As measured, Fe (γ (fcc)) has an ordered moment of 0.7 μB (for Fe, precipitates in fcc copper, 1.5-4.6 K, neutron diffraction). According to rSCAN, cubic Fe (iron) (Fm-3m, no. 225) has a density of states within about 0.4 eV of the Fermi level of 0.886 states/eV per atom, a spin polarisation near the Fermi level of -53.46 % and a largest spin moment on one atom of 2.537 μB.

At the HSE06@PBE level, a nanosheet of rhombohedral SSe7W4 (R3m, no. 160) (1 ML) shows a calculated band gap of 2.05 eV.

According to WC, orthorhombic BaCaSi4(110) surface (C2221, no. 20) (d_slab = 13.0 Å) has a density of states within about 0.2 eV of the Fermi level of 0.340 states/eV per atom.

According to r2SCAN, a nanosheet of S2SnTe2Zr has a work function of 5.52 eV.